In experiments on ZnTe (F-43m), the band gap is 2.2 eV (sphalerite). We ran HSE06 on ZnTe (space group F-43m) and found that its calculated electronic band gap is 2.24 eV. We ran r2SCAN on Ca2Na3KSi2S8 (space group P2) (temperature: 300) and found that its highest principal lattice thermal conductivity (LTC) at room temperature from an r2SCAN phonon BTE calculation is 1.03 W/(m K), its directionally averaged lattice thermal conductivity κl at room temperature for a monoisotopic composition (Peierls–Boltzmann equation, r2SCAN) is 0.80 W/(m K), its four-phonon scattering fraction for heat-carrying modes at room temperature from the Boltzmann transport equation with r2SCAN is 26.6 %, its phonon mean free path at which the normalized cumulative κL reaches 0.5 (BTE with r2SCAN, T = 300 K) is 5.7 nm, its BTE-calculated LTC along the a axis at room temperature using r2SCAN is 1.03 W/(m K) and its b-axis lattice thermal conductivity at room temperature from the Boltzmann transport equation with r2SCAN is 0.48 W/(m K). We ran r2SCAN on Sc3Ca4N5 (space group Immm) and found that its total magnetic moment per atom is 0.00 Bohr magnetons per atom. We ran r²SCAN+rVV10 on PbS3 (100) (space group P2_1/m) and found that its surface energy per unit area is 0.24 J/m². When Li3Se4 (space group P1) is calculated with r²SCAN+rVV10, the density ρ is 3.70 g/cm^3, the decomposition energy (negative if stable) is 82 meV/atom and the cohesive energy of the solid is 3.07 eV atom⁻¹. We ran r2SCAN on NiCoFe2 (space group P2/m) and found that its total magnetic moment per atom is 2.15 Bohr magnetons per atom. When zinc-blende BeSe (space group F-43m) (temperature: 300) is calculated with Boltzmann equation in the hybrid HSE06, the average lattice thermal conductivity at room temperature (HSE06) is 109.0 W/(m K), the smallest principal value of the HSE06 BTE lattice thermal conductivity tensor at room temperature is 109.42 W/(m K), the ratio of κL along the most conductive direction to that along the least conductive at room temperature (Boltzmann transport, HSE06) is 1.00, the HSE06-BTE average phonon linewidth normalized by frequency at room temperature is 0.16 % and the ratio of coherences' conductivity κC to total lattice thermal conductivity at room temperature (Boltzmann equation, HSE06) is 0.30 %. We ran strained cells' levels (r²SCAN, without spin-orbit coupling) on HfOs2Si (space group Fm-3m) (temperature: 900, bands: hse06, carriers: holes, doping: 19) and found that its deformation potential E_def of the valence band is 1.9 eV. We ran r²SCAN+rVV10 on CuKS (space group Pnma) and found that its bulk modulus K is 20 GPa. We ran r2SCAN on RhAlSr2O6 (space group P6_3/mmc) and found that its total magnetic moment per atom is 0.20 Bohr magnetons per atom. We ran r²SCAN+rVV10 on a (010) slab of SnO (tin monoxide) (space group Pmn2_1) and found that its surface energy per unit area is 0.19 J/m². We ran r2SCAN on the (001) surface of CuAlGeSiAs4 (space group I-4) (remark: may be polar) and found that its surface energy per unit area is 0.92 J/m². We ran HSE06's gap, shifted by Allen-Heine-Cardona theory (r²SCAN) and a learned potential's expansion (of a structure that only it relaxed) on Ag2ZnSnS4 (space group I-4) and found that its band gap energy Eg at room temperature (phonons calculated with r2SCAN) is 1.57 eV. When Al (Fm-3m) is measured, the work function is 4.1 eV (gate electrode metal). When hcp aluminum (10-10) (space group P6_3/mmc) is calculated with r2SCAN, the work function φ is 4.20 eV. We ran r2SCAN on YGeSbTe4 (space group Pnma) and found that its density ρ is 5.41 g/cm^3 and its cohesive energy of the solid is 3.43 eV atom⁻¹. When WReB4 (space group Pmma) is calculated with r2SCAN, the E_f is -0.41 eV atom⁻¹. We ran HSE06 on TaMn3O8 (space group Immm) and found that its calculated electronic band gap is 1.35 eV. When In3KCl6 (space group Pmc2_1) is calculated with r²SCAN+rVV10, from the Fermi surface, the ⟨ωp⟩ is 2.53 eV. We ran HSE06 on Ti2Ga2La8O19 (space group Pm) and found that its high-frequency dielectric constant ε∞ is 3.77, its minimum optical phonon frequency at q = 0 is 26 cm^-1 and its maximum zone-center phonon frequency with LO-TO splitting is 847 cm^-1. Experimentally, MgH2 (P42/mnm) has a density of 1.4 g/cm³ and a cohesive energy of 2.27 eV per atom. We ran r²SCAN+rVV10 on MgH2 (magnesium hydride) (space group P-3m1) and found that its density ρ is 1.31 g/cm^3, its decomposition energy (negative if stable) is 74 meV/atom and its cohesive energy of the solid is 2.37 eV atom⁻¹. When AlBeSr2 (space group R3m) is calculated with LDA, the density ρ is 2.83 g/cm^3, the decomposition energy (negative if stable) is 194 meV/atom and the N(EF) is 1.21 per eV per atom. We ran r²SCAN+rVV10 on Si3As4O12 (space group C2) and found that its maximum Brillouin figure of merit n⁷p²/(ρv) is 701.4 10⁻⁹ m² s/kg and its pressure coefficient of the mean refractive index is 22.34 10⁻³ per GPa. When CdNi (space group P4/mmm) is calculated with r2SCAN, the E_f is 0.08 eV atom⁻¹. We ran Boltzmann equation in PET-OMat, on a structure that the potential relaxed and DFT didn't on MnCs3O3 (space group P2_1/c) (temperature: 300) and found that its average phonon linewidth as a percentage of frequency at room temperature from a BTE calculation with a machine learning potential (MLP) is 9.05 %. We ran r²SCAN+rVV10 on PdRb6H2 (space group I4/mmm) and found that its density ρ is 2.35 g/cm^3, its cohesive energy of the solid is 1.66 eV atom⁻¹ and its N(EF) is 0.421 per eV per atom. When BiCdYBaLi5Sb3 (space group P3m1) (temperature: 300) is calculated with Boltzmann equation in PET-MAD, on a structure that the potential relaxed and DFT didn't, the isotropic average of the lattice thermal conductivity κl at room temperature from MLP-based BTE calculations is 0.85 W/(m K), the κL along the highest-κL direction (BTE, MLIP, 300 K) is 0.97 W/(m K), the lowest principal lattice thermal conductivity (LTC) at room temperature from a phonon BTE calculation with a machine learning potential (MLP) is 0.61 W/(m K), the ratio of κL along the most conductive direction to that along the least conductive at room temperature (Boltzmann transport, ML interatomic potential) is 1.60, the direction-averaged LTC in the isotopically pure limit at room temperature (MLP-based phonon BTE) is 0.86 W/(m K) and the average phonon linewidth as a percentage of frequency at room temperature from a BTE calculation with a machine learning potential (MLP) is 7.05 %. We ran r2SCAN on Sn4LaBa3O12 (space group Im-3m) and found that its minimum plasma energy over polarizations is 3.01 eV, its plasma frequency anisotropy ωp,mid/ωp,max along the principal axes is 1, its flat-surface solar absorptance is 67 %, its visible light transmittance of a film 10 nm thick is 98 %, its plasmonic FOM (−Re ε/Im ε) at 633 nm is 0.00 and its power reflection coefficient at 633 nm is 2 %. We ran the bands' velocities (r²SCAN, with PBEsol's spin-orbit correction) on Re2NbTa2 (space group I4/mmm) (spin-orbit: if heavy) and found that its r2SCAN plasma energy including any spin-orbit correction is 4.87 eV. When Sn3RhRu2Pa3 (space group P-62m) is calculated with r2SCAN, the density ρ is 11.91 g/cm^3, the decomposition energy (negative if stable) is 2 meV/atom, the cohesive energy of the solid is 5.84 eV atom⁻¹ and the N(EF) is 0.88 per eV per atom. We ran full matrix elements in PBEsol, on HSE06's bands on GeS2 (germanium disulfide) (space group I-42d) (carriers: electrons) and found that its electron mobility calculated with full electron–phonon matrix elements is 14 cm²/Vs. We ran AMSET (on HSE06's bands) on rhombohedral germanium selenide (space group R3m) (wavelength: 940, thickness: 800, diameter: 10, bias: 2.8, gap: HSE06, bands: hse06) and found that its electron mobility in the photodiode is 228.8 cm²/Vs and its hole drift mobility in the photodiode is 141.0 cm²/Vs. We ran r²SCAN+rVV10 on BiCs2Sb (space group P2_12_12_1) and found that its bulk modulus K is 13 GPa.